Computed values

* SiMe3(NMe2) adsorbed on hydroxylated α-Al2O3(1-102), with 4.1 terminal OH and 4.1 bridging OH per nm², coverage 0.82 per nm², intact: RPBE-D3//r²SCAN+rVV10 (remark: not checked against measurements) adsorption energy, negative when adsorption is favourable -0.82 eV